Task: estimate the rigid-ion Morse (force field) result for Ba₂LiScO₄ (P4/mmm, no. 123) (ε_biax = -1% in the (001) plane).
Answer: total energy per atom referenced to zero strain 1.672 meV per atom and mean in-plane stress σ∥ (positive = tensile) -1.510 GPa

Task: estimate the PET-MAD-S 1.6 (machine-learned potential) result for Ni₄N (tetranickel nitride) (P4̄3m, no. 215) (ε_biax = +1% in the (001) plane).
Answer: total energy per atom referenced to zero strain 0.351 meV per atom and mean in-plane stress σ∥ (positive = tensile) 0.536 GPa

Task: estimate the MACE-MPA-0 (machine-learned potential) result for CrMoC₂ (R3̄m, no. 166) (ε_biax = +1% in the (0001) plane).
Answer: total energy per atom referenced to zero strain 2.695 meV per atom and mean in-plane stress σ∥ (positive = tensile) 4.537 GPa

Q: What does MACE-MPA-0 (machine-learned potential) give for Nb₄VN₅ (I4/mmm, no. 139) (+3% biaxial strain parallel to (100), zero out-of-plane strain)?
A: The total energy per atom referenced to zero strain is 30.79 meV per atom and the mean in-plane stress σ∥ (positive = tensile) is 14.25 GPa.

Q: What does DFT (PBEsol) give for Hg₅Se₄Te (I4̄m2, no. 119) (+1.5% uniaxial deformation along [100])?
A: The total energy per atom referenced to zero strain is 0.845 meV per atom and the σ (uniaxial, tension positive) is 0.612 GPa.

Task: estimate the MACE-MPA-0 (machine-learned potential) result for Al₄PAs₂Sb (Pmm2, no. 25) (uniaxial strain ∥ [001]: +1%, transverse dimensions constant).
Answer: total energy per atom referenced to zero strain 0.799 meV per atom and σ (uniaxial, tension positive) 1.063 GPa

Task: estimate the MACE-MPA-0 (machine-learned potential) result for Cd2SiMoO7 (Cm) (-3% uniaxial strain along [010], other dimensions held).
Answer: total energy per atom referenced to zero strain 4.208 meV per atom and σ (uniaxial, tension positive) -3.156 GPa

Q: What does MACE-MPA-0 (machine-learned potential) give for TaNb₂MoCo₈ (R3m, no. 160) (ε_biax = -2% in the (0001) plane)?
A: The total energy per atom referenced to zero strain is 11.70 meV per atom and the mean in-plane stress σ∥ (positive = tensile) is -7.614 GPa.